Calculated properties

## reaction Hf(cyclo[CCHCHCHCH])Cp(NH)* → HfCp(NH)* + cyclo[CCHCHCHCH]* on Hf/N-terminated HfN(100)
optB88-vdW//rev-vdW-DF2 results
remark: this method puts whole depositions too far uphill
reaction energy E_rxn, non-interacting separate adsorbates: 0.96 eV

## CF2C(O)CC(CF2)O* → CF2C(O)CC(CF)O* + F* on η2-CuAl(001) (Al/Cu-terminated, axis convention b < c < a)
optB88-vdW//rev-vdW-DF2 results
remark: not checked against measurements
reaction energy E_rxn, non-interacting separate adsorbates: -1.70 eV

## clean RuO2(110), etch step CF4(g) → CF3 (on 1 Ru) + F (on 1 Ru), where the CF3 is held only through its F, with no bond from its C to the surface (CF4 breaking its C-F bond), 1.18 nm² cell
RPBE//r2SCAN+rVV10 results
remark: not checked against measurements; a far lower form of the product probably exists; its electronic state is in doubt; r2SCAN+rVV10's magnetism here may be an artefact
reaction energy with the separated reactants as the zero of energy: 1.85 eV

## O abstraction from HCOOH* forming CHOH* and O* on Ir(111) functionalized with 3.1 acac per nm², 1.61 nm² cell, acac: acetylacetonate
r2SCAN+rVV10//rev-vdW-DF2 results
remark: not checked against measurements; the layer rearranges into a lower form than its reference; the layer has a lower arrangement that the search missed; the search may have missed a lower arrangement of the layer
reaction energy E_rxn, non-interacting separate adsorbates: 0.96 eV

## borosilicate glass (BSG) with 4 B atoms per 15 Si atoms (Si30B8O72 cell), reaction B-O + HCl → B-Cl + H-O of one molecule with one B-O bond, at one 1.37 Å bond picked for a low transition state, with the attacked B bonded to 3 O, and the leaving O to 1 B and 1 Si at an angle of 130° to the bond
PBE0-D3(BJ) on r2SCAN+rVV10 geometries results
remark: the same calculation in r2SCAN+rVV10 missed its lab check on reaction energies; the glass is a bond-switching model; the attacked bond doesn't fully break
reaction energy relative to the gas-phase molecule and the pristine glass (negative = exothermic): 0.10 eV

## clean Ta(110), reaction WF5* → WF4* + F* (further dissociation; following WF6 → WF5* + F*; the grafted W is bonded to four Ta of the surface), 1.23 nm² cell
r2SCAN+rVV10 results
remark: not checked against measurements; its electronic state is in doubt; the starting surface has a lower form
E_rxn: -1.17 eV
reaction energy for forming the product at the most favorable site found: -1.32 eV

## the reaction CH3C(CH3)NC(CH3)NCH(CH2)CH2* → CH3C(CH2)NC(CH3)NCH(CH2)CH2* + H* on Al-terminated NiAl(100)
optB88-vdW//rev-vdW-DF2 results
remark: not checked against measurements
reaction energy E_rxn, non-interacting separate adsorbates: -0.34 eV

## dissociation step *CH2C → *CH2 + *C on the (0001) facet of Ti5Si3 terminated by both Si and Ti
RPBE//rev-vdW-DF2 results
remark: not checked against measurements; the program warned about an electronic state; an adsorbed atom has sunk below the surface
reaction energy E_rxn, non-interacting separate adsorbates: -2.64 eV

## the reaction Pt(CH3)* → Pt* + CH3* on Pt(111)
r2SCAN+rVV10//rev-vdW-DF2 results
remark: this method puts whole depositions too far uphill
reaction energy E_rxn, non-interacting separate adsorbates: 0.20 eV

## reaction Ti(N(CH3)2)2Cl* → Ti(N(CH3)2)Cl* + N(CH3)2* on Si/Ti-terminated C54-TiSi2(131) (axes a < b < c)
rev-vdW-DF2 results
remark: this method puts whole depositions too far uphill
reaction energy E_rxn, non-interacting separate adsorbates: 0.07 eV

## GaN(0001), with NH2 on three in four of the top Ga atoms and NH3 on the rest, etch step *Ga + *NH2 + HBr(g) → *Ga-Br + NH3(g) (HBr turning NH2 into NH3), 1.05 nm² cell
HSE06-D3(BJ)//r2SCAN+rVV10 results
remark: not checked against measurements; the polar slab has an unscreened field
reaction energy from the separated reactants to the separated products, at the best site found: -1.42 eV
reaction energy to the adsorbed products, referenced to the separated reactants, excluding desorption: -0.88 eV

## elementary step SiCl2* → SiCl* + Cl* on the Si termination of Mo3Si(110) at 8.9 nm⁻² C precoverage, 1.35 nm² cell
r2SCAN+rVV10//rev-vdW-DF2 results
remark: not checked against measurements; the surface itself rearranges; an adsorbed state may be short-lived; the layer rearranges into a higher form than its reference, and a lower one may exist; may include a further rebuilding of the surface
reaction energy E_rxn, non-interacting separate adsorbates: -0.18 eV

## reaction Al(iPr-amd)(C2H5)* → Al(iPr-amd)* + C2H5* on Al/Cu-terminated θ-CuAl2(101), iPr-amd: N,N'-diisopropylacetamidinate
r2SCAN+rVV10//rev-vdW-DF2 results
remark: this method puts whole depositions too far uphill
reaction energy E_rxn, non-interacting separate adsorbates: 0.36 eV

## F-Si(100) surface (2×1, 1 F on each dimer atom), etch step (*O)(*Si)(*SiF)SiF + F2(g) → (*O)(*Si)SiF2 + *SiF2 (F2 breaking the Si-Si dimer bond; O inserted in one of its back bonds), 1.18 nm² cell
RPBE//r2SCAN+rVV10 results
remark: not checked against measurements
product energy minus the sum of the isolated reactant energies: -7.66 eV

## bare monoclinic HfO2(001), etch step *HfF2 + HF(g) → *HfF2-F + H (on 1 O), where F is shared with Hf (HF splitting its H-F bond; once the site has reacted with 2 HF), 1.06 nm² cell
ωB97M-V//r2SCAN+rVV10 results
remark: not checked against measurements; the product is barely a minimum; the surface is metastable, as it has a lower form
reaction energy with the separated reactants as the zero of energy: -0.25 eV

## surface dissociation step PF3* + * → PF2* + F* on Al/Ru-terminated RuAl(110)
RPBE//rev-vdW-DF2 results
remark: not checked against measurements
reaction energy E_rxn, non-interacting separate adsorbates: -0.27 eV

## slab of Ge(111) whose top-layer atoms are each capped with one H, etch step (*Ge)GeI3 + H(g) → *Ge• + GeHI3(g) (H• breaking the last Ge-Ge back bond), 1.25 nm² cell
r2SCAN+rVV10 results
remark: not checked against measurements; other bonds change too
overall reaction energy (isolated reactants to isolated products): -0.59 eV
E(adsorbed products) − E(separated reactants): -1.03 eV
desorption energy of the gas-phase product: 0.44 eV

## Ge-terminated Si(001)-2×1, otherwise clean, reaction CH2* → CH* + H* (decomposition of an adsorbed fragment; the group's H moves to a surface Ge atom that is three or more bonds from its site) bridging neighbouring atoms of two dimers in one row (Ge and Ge), 2.36 nm² cell
r2SCAN+rVV10 results
remark: not checked against measurements; a state with two lone dangling bonds may have a lower, spin-polarized form; the surface rearranged as it relaxed
reaction energy (E_products − E_reactants): 1.49 eV

## surface reaction Si3H8(ads) → SiH3SiH2SiH2(ads) + H(ads) on Co/Si-terminated CoSi(100) with 13.7 Si adatoms per nm², 1.17 nm² cell
rev-vdW-DF2 results
remark: not checked against measurements
reaction energy E_rxn, non-interacting separate adsorbates: -1.04 eV

## WO3 glass, reaction W-O + H2S → W-SH + H-O of one molecule with one W-O bond, at one 2.02 Å bond picked as typical, with the attacked W bonded to 5 O, and the leaving O to 2 W at an angle of 170° to the bond
rev-vdW-DF2 on r2SCAN+rVV10 geometries results
remark: the same calculation in r2SCAN+rVV10 missed its lab check on reaction energies; a learned potential made the glass; other bonds change too; its cells are open ones, with large voids; the search is unsure in glasses with a metal; the attacked bond doesn't fully break
reaction energy relative to the gas-phase molecule and the pristine glass (negative = exothermic): -0.41 eV

## cyclo[C(CHCH2)CHCHCHCH]* + * → cyclo[C(CHCH)CHCHCHCH]* + H* over Rh(100)
RPBE//rev-vdW-DF2 results
remark: not checked against measurements
reaction energy E_rxn, non-interacting separate adsorbates: 0.15 eV

## In2O3 glass, reaction In-O + HCl → In-Cl + H-O of one molecule with one In-O bond, at one 2.24 Å bond picked as typical, with the attacked In bonded to 6 O, and the leaving O to 4 In at angles of 90°, 110° and 167° to the bond
r2SCAN+rVV10 results
remark: this method missed its lab check on reaction energies; a learned potential made the glass; other bonds change too; the search is unsure in glasses with a metal; the molecule falls apart with no barrier; includes a lasting rearrangement of the glass
reaction energy relative to the gas-phase molecule and the pristine glass (negative = exothermic): 1.31 eV

## hydroxylated monoclinic ZrO2 (-111) with a bridging OH density of 4.5 nm⁻², reaction O-H* + AlCl3 → O-AlCl2* + HCl (first ligand exchange), 1.33 nm² cell
r2SCAN+rVV10 results
remark: not checked against measurements
overall reaction energy ΔE (isolated reactants → isolated products): -2.16 eV

## N2H4(ads) → NH2NH(ads) + H(ads) on Mo(110) at an I precoverage of 6.2 nm⁻², 1.12 nm² cell
r2SCAN+rVV10//rev-vdW-DF2 results
remark: not checked against measurements
reaction energy E_rxn, non-interacting separate adsorbates: -1.05 eV